Crystal & Case & Theory & Frequency of the lowest Γ-point optical mode (negative values denote imaginary frequencies) [1/cm] \\
\hline
NiAs-type TiAs & ε_biax = +1.6% in the (0001) plane & optB86b-vdW & 186.3 \\